Computed values

Task: estimate the r2SCAN result for an indium substitutional on tin in YScPd4Sn2 (space group R-3m) (1-in-8 replacement).
Answer: substitutional energy 0.03 eV

Task: estimate the PBEsol result for W substituting for Cr in Y2CrMoCSi2 (space group Cm) (1 in 4).
Answer: substitutional energy 0.13 eV

Q: What does r2SCAN give for a palladium substitutional on aluminum in D03-ordered triiron aluminide (1-in-8 replacement) (remark: doubtful)?
A: The substitutional energy is 0.75 eV.

Q: What does HSE06 give for a germanium substitutional on lead (site 1 of 2) in Pb3SnSe4 (space group Pmn21) (1-in-12 replacement)?
A: The substitutional energy is 0.99 eV.

Task: estimate the PET-OMAD-S+D3(BJ) (machine-learned potential) result for Ge substituting for Bi (6-fold site) in laitakarite (Bi4Se3) (space group R-3m) (1 in 16).
Answer: substitutional energy 0.09 eV

Q: What does r2SCAN give for La substituting for Nb in Nb2AlC MAX phase (space group P63/mmc) (1 in 16)?
A: The substitutional energy is 3.11 eV.

Q: What does vdW-DF-C09 give for a tantalum substitutional on manganese in MnGa4 (space group R-3m) (1-in-6 replacement) (remark: doubtful: it includes the strain energy of another functional's geometry)?
A: The substitutional energy is 0.71 eV.

Q: What does HSE06 give for a cadmium substitutional on palladium in Sc4PdNi2Cu (space group R-3m) (1-in-4 replacement) (remark: doubtful: it includes the strain energy of another functional's geometry)?
A: The substitutional energy is 1.99 eV.

Q: What does HSE06 give for a bromine substitutional on tellurium (site 3 of 3) in Au2GaTe3 (space group Cc) (1-in-18 replacement) (remark: doubtful: it includes the strain energy of another functional's geometry)?
A: The substitutional energy is -0.59 eV.

Task: estimate the PBEsol result for a tin substitutional on indium in InGa4BAs6 (space group P-4m2) (1-in-4 replacement).
Answer: substitutional energy 0.69 eV

Q: What does HSE06 give for Ga substituting for Ge in Ni5GeSi (space group P4/mmm) (1 in 4)?
A: The substitutional energy is 0.02 eV.

Task: estimate the MACE-MPA-0 (machine-learned potential) result for As substituting for Co in Co3N (space group P6322) (1 in 18).
Answer: substitutional energy 0.55 eV

Task: estimate the vdW-DF3-opt2 result for a gold substitutional on molybdenum in Chevrel-phase Mo3Te4 (1-in-12 replacement) (remark: doubtful: it includes the strain energy of another functional's geometry).
Answer: substitutional energy 1.12 eV

Task: estimate the r2SCAN result for an antimony substitutional on tellurium in Hg3Se2Te (space group Cc) (1-in-6 replacement).
Answer: substitutional energy 1.06 eV

Task: estimate the PBEsol result for a phosphorus substitutional on aluminum in chalcopyrite silver aluminum diselenide (1-in-8 replacement).
Answer: substitutional energy 3.32 eV

Task: estimate the PBEsol result for a chlorine substitutional on oxygen (site 2 of 2) in Mg2WMoO6 (space group R3) (1-in-24 replacement).
Answer: substitutional energy 3.56 eV

Task: estimate the PET-OMAD-S (machine-learned potential) result for a zinc substitutional on platinum (4-fold site) in YPt4Ga2Al (space group R-3m) (1-in-16 replacement).
Answer: substitutional energy 1.42 eV

Task: estimate the HSE06 result for a selenium substitutional on sulfur (next to 1 Ag, 2 Y and 1 Zr) in YAgZrS4 (space group Imma) (1-in-16 replacement) (remark: doubtful: it includes the strain energy of another functional's geometry).
Answer: substitutional energy 0.32 eV

Task: estimate the PBEsol result for an arsenic substitutional on selenium (site 1 of 3) in Cd7ZnS5Se3 (space group P3m1) (1-in-9 replacement).
Answer: substitutional energy 1.89 eV

Q: What does PBEsol give for Au substituting for Pt (6-fold site) in La3Pt4Ga4 (space group C2/m) (1 in 12)?
A: The substitutional energy is 0.83 eV.

Task: estimate the MACE-MPA-0 (machine-learned potential) result for a bismuth substitutional on vanadium (site 1 of 3) in pentavanadium octasulfide (V5S8) (space group C2/m) (1-in-10 replacement).
Answer: substitutional energy 2.33 eV

Q: What does HSE06 give for a lithium substitutional on manganese in TiVWMn (space group F-43m) (1-in-8 replacement) (remark: doubtful: it includes the strain energy of another functional's geometry)?
A: The substitutional energy is 0.47 eV.

Task: estimate the PET-MAD-S 1.6 (machine-learned potential) result for a titanium substitutional on niobium in NbVSb4 (space group Cm) (1-in-6 replacement).
Answer: substitutional energy -0.34 eV

Task: estimate the HSE06 result for Se substituting for Si (site 1 of 2) in two-layer pseudowollastonite (CaSiO3) (space group C2/c) (1 in 6) (remark: doubtful: two programs disagree under PBEsol).
Answer: substitutional energy 8.59 eV